orthorhombic Sr2Pd5Zn5 (Pmmm) by r2SCAN -> average atomic basin volume of strontium from Bader analysis 18.4 Å3, average atomic basin volume of palladium from Bader analysis 20.5 Å3, average atomic basin volume of zinc from Bader analysis 16.0 Å3